Calculated properties

Ti8Al7Ge (Fmmm), middle one of the dopant pairs; r²SCAN; shortest Ge–Ge distance: 4.006 Å
Rb6In5GeAs6 (C2/m), close pair; r²SCAN; shortest Ge–Ge distance: 3.435 Å